First-principles data

| Formula | Space group | Method | Remark | Calculated bandgap energy [eV] |
|---|---|---|---|---|
| EuMo6S8 | P-1 | HSE06 hybrid DFT | - | 0.00 |
| NdIBr2 | C2/m | HSE06 hybrid DFT | 4f levels left out | 3.97 |
| silver copper cadmium fluoride (AgCuCd2F8) | P-1 | HSE06 hybrid DFT | - | 3.04 |
| Cu3(OH)2F4 | P21/c | HSE06 hybrid DFT | - | 4.55 |
| Sc4Se3S2 | C2/m | HSE06 hybrid DFT | - | 0.00 |
| K7CaGd2B15O30 | R32 | HSE06 hybrid DFT | - | 6.02 |
| cerium iron silicide (CeFe2Si2) | I4/mmm | HSE06 hybrid DFT | - | 0.00 |
| CuMnGeS4 | Imma | HSE06 hybrid DFT | - | 0.00 |
| NaZnHP2O7 | P-1 | HSE06 hybrid DFT | - | 6.80 |
| Fe2SbTe3 | Pm | r2SCAN meta-GGA | - | 0.00 |
| CeRhSiH | P4/nmm | r2SCAN meta-GGA | - | 0.00 |
| VF3 | P21/c | HSE06 hybrid DFT | - | 3.01 |